{"formula": "Zr2NbAu", "sg": "P4/mmm", "xc": "SCAN+rVV10", "remark": "doubtful: it includes the strain energy of another functional's geometry", "enthalpy of formation [eV per atom]": -0.41}